Simulation summary

Al$_{2}$In$_{3}$Sb$_{3}$As$_{2}$ in Cm, -1% biaxial strain in the (001) plane by MACE-MPA-0 (machine-learned potential) → energy relative to the unstrained cell 1.351 meV/atom, mean in-plane stress, positive in tension -0.712 GPa
CSe$_{2}$ in Cmce by HSE06 → theoretical smallest direct gap 2.813 eV